Within revPBE, PdRh (P6̄m2) is found to have a density of states within about 0.4 eV of the Fermi level of 1.967 states/eV per atom.
The Zr_{Rh}× defect in C16 RhZr₂ (24-atom supercell) was studied in DFT (r2SCAN), where its density of states within about 0.4 eV of the Fermi level equals 1.173 states/eV per atom.
Within DFT (r2SCAN), the W_{Mo} defect in AlMoB MAB phase (Cmcm) (25% W doping) is found to have a density of states within about 0.4 eV of the Fermi level of 0.201 states/eV per atom.
Mo₅B₆ (Cmmm) was studied in DFT-PBE, where its density of states within about 0.4 eV of the Fermi level equals 0.413 states/eV per atom.
A neutral Ta vacancy in Ta2Si (Fm-3m) (24-atom cell) was studied in DFT-PBE, where its density of states within about 0.4 eV of the Fermi level equals 0.643 states/eV per atom.
Within DFT (r2SCAN), TiHf₂Se₄Te₂ (P3m1) (remark: doubtful) is found to have a density of states within about 0.4 eV of the Fermi level of 0.176 states/eV per atom.
Nb₂TaCN₂ (Imm2) ((001) biaxial strain ε_∥ = +1.5%, ordered-cell indexing) was studied in optB88-vdW, where its density of states within about 0.4 eV of the Fermi level equals 0.369 states/eV per atom.
The Mo_{Ti}× defect in Mo₂TiHfSi₄ (C2/m) (32-atom supercell) was studied in DFT (r2SCAN), where its density of states within about 0.4 eV of the Fermi level equals 0.380 states/eV per atom.
Within DFT (LDA), the Cᵢ× defect in rock-salt titanium carbide (Fm3̄m) (32-atom supercell) is found to have a density of states within about 0.4 eV of the Fermi level of 0.190 states/eV per atom.
The Cᵢ× defect in Sn₂Si₄C₃Ge₃ (Pmm2) (24-atom supercell) was studied in DFT-PBEsol, where its density of states within about 0.4 eV of the Fermi level equals 0.070 states/eV per atom.
Within r²SCAN+D3(BJ)-ATM, P substituting for C in Ti3AlC (R-3m) (1 in 7) is found to have a density of states within about 0.4 eV of the Fermi level of 0.695 states/eV per atom.
Within revPBE, the N_{O} defect in FeRuSr₂O₆ (Fm3̄m) (16.7% N doping) (remark: not the ground state) is found to have a density of states within about 0.4 eV of the Fermi level of 0.453 states/eV per atom, a spin polarisation near the Fermi level of -14.91 %, a net spin moment of the cell of 3.815 μB and a largest spin moment on one atom of 2.818 μB.
Within DFT (r2SCAN), Ga₃In₃LaLi (P4̄m2) is found to have a density of states within about 0.4 eV of the Fermi level of 0.420 states/eV per atom and an energy of mixing from LiLaIn6 and LiLaGa6 in the P4/mmm structure of 19.12 meV/atom.
TaW2N3 (P31c) was studied in DFT (r2SCAN), where its density of states within about 0.4 eV of the Fermi level equals 0.440 states/eV per atom.
P substituting for N (site 1 of 3) in Ti8CN7 (Cmmm) (7.14% P) was studied in DFT (r2SCAN), where its density of states within about 0.4 eV of the Fermi level equals 0.400 states/eV per atom.
B substituting for C in HfZr3CN3 (P3m1) (1 in 4) was studied in DFT (r2SCAN), where its density of states within about 0.4 eV of the Fermi level equals 0.258 states/eV per atom.